Computed values

ωB97X-D3(BJ) predicts that the gas-phase reaction MoO2Br2 + Si(OH)(NH2)3 → MoO2(OSi(NH2)3)Br + HBr (second reactant: a molecular model of a silanol on nitride; surface modeled: silicon nitride) (remark: the new group bends back onto the metal, which a surface may not allow) has a newly formed Mo–O bond distance in product 1 of 1.89 Å, a Mayer bond order of the first product's new molybdenum–oxygen bond of 0.86 and a partial atomic charge (Hirshfeld) on Mo in product 1 of 0.89 e.